LDA predicts that the (001) surface of rock-salt TiN [Fm-3m] (4.2 Å film) has a surface energy of 1.77 J/m².
PBE predicts that the trigonal As1 In3 P1 Sb1 (11-20) surface [P3m1] (8.7 Å film) (remark: doubtful: it includes the strain energy of another functional's geometry) has a surface energy of 0.39 J/m².